Within DFT (PBEsol), NbBiO4 (space group #15) is found to have a lowest optical phonon at the zone centre (negative if imaginary) of 76.18 cm⁻¹, a mean electronic relative permittivity of 6.906, a mean lattice thermal conductivity at 300 K of 2.196 W/(m K), a mean lattice thermal conductivity at 300 K with a single isotope of each element of 2.197 W/(m K) and a long-wavelength refractive index (mean over directions) of 2.628.

Within B1WC, PdBaTe (space group #216) is found to have a volume of 29 Å³ per atom.

Within DD-r²SCANH, NbAu3Se2Te2 (space group #35) (in the unit cell of Ag3NbSe2Te2) is found to have a calculated band gap of 1.4 eV.

Experimentally, Ge (Fd-3m) has a bulk modulus of 77.2 GPa. Within DFT (PBEsol), 2H-Ge is found to have a bulk modulus of 68 GPa.